Ti<sub>5</sub>Pd (space group Cmmm, orthorhombic) by BEEF-vdW → density of states within about 0.2 eV of the Fermi level 1.465 states/eV per atom
Ti<sub>3</sub>STe<sub>5</sub> (space group P3m1, trigonal), lattice parameters set to Zr<sub>3</sub>STe<sub>5</sub> values by rVV10 → density of states within about 0.2 eV of the Fermi level 0.683 states/eV per atom
Mg<sub>2</sub>ScPd<sub>3</sub> (space group P4/mmm, tetragonal), +3% strain along [110], no Poisson relaxation by DFT (r2SCAN) → density of states within about 0.2 eV of the Fermi level 0.453 states/eV per atom, energy relative to the unstrained cell 7.906 meV/atom, uniaxial stress, positive in tension 4.914 GPa
AgAu (space group P4/nmm, tetragonal) by LAK → density of states within about 0.2 eV of the Fermi level 0.285 states/eV per atom
Ag<sub>2</sub>Cu<sub>2</sub>Sn (space group I4mm, tetragonal) by HISS → density of states within about 0.2 eV of the Fermi level 0.231 states/eV per atom
Au<sub>2</sub>Ga (space group P6<sub>3</sub>/mmc, hexagonal) by DFT (LDA) → density of states within about 0.2 eV of the Fermi level 0.291 states/eV per atom
Zr<sub>8</sub>MgAl (space group P4/m, tetragonal) by hybrid DFT (HSE06) → density of states within about 0.2 eV of the Fermi level 0.774 states/eV per atom, shear modulus (Hill average) 39.47 GPa, Young's modulus (Hill average) 102.9 GPa, elastic constant C11 137.2 GPa, elastic constant C12 49.97 GPa, elastic constant C13 77.14 GPa
IrAl<sub>7</sub> (space group Cmmm, orthorhombic) by hybrid DFT (HSE06) → density of states within about 0.2 eV of the Fermi level 0.285 states/eV per atom
Hf<sub>2</sub>TiMnAl<sub>3</sub> (space group P6mm, hexagonal), uniaxial strain ε = -1% along [11-20] by r2SCAN+rVV10 (remark: doubtful) → density of states within about 0.2 eV of the Fermi level 0.485 states/eV per atom, spin polarisation near the Fermi level 41.57 %, largest spin moment on one atom 3.372 μB, energy relative to the unstrained cell 1.080 meV/atom, uniaxial stress, positive in tension -1.941 GPa
FeN<sub>4</sub> (space group P-1, triclinic), -3% (001) biaxial strain by mBEEF → density of states within about 0.2 eV of the Fermi level 0.093 states/eV per atom, largest spin moment on one atom 0.000 μB, energy relative to the unstrained cell 28.42 meV/atom, mean in-plane stress, positive in tension -20.88 GPa
Mo2N (space group R-3m), at 2 GPa by rSCAN → density of states within about 0.2 eV of the Fermi level 0.537 states/eV per atom, mean Fermi velocity 4.105 10⁵ m/s
TaNi<sub>6</sub>Cd (space group P4/mmm, tetragonal) by DFT (r2SCAN) → density of states within about 0.2 eV of the Fermi level 0.835 states/eV per atom